In4P3Sb [Amm2] (+2.4% uniaxial strain along [010]) was studied in GGA-PBE, where its longest distance from P to its first shell of neighbours equals 2.685 Å and its mean transverse strain equals -0.646 %.

Within GGA-PBEsol, Ga6P2AsSb3 [Pm] ((001) biaxial strain, ε = -1.6%) is found to have a longest distance from P to its first shell of neighbours of 2.427 Å and a strain normal to the (001) plane of 0.783 %.

MoPAs [Cmc21] (+3.6% uniaxial strain along [100]) was studied in r²SCAN, where its longest distance from P to its first shell of neighbours equals 2.508 Å and its mean transverse strain equals -0.838 %.

Within GGA-PBE, Na4AuCuP2 [C2/m] ((100) biaxial strain, ε = +1.5%) is found to have a longest distance from P to its first shell of neighbours of 2.411 Å and a strain normal to the (100) plane of -0.961 %.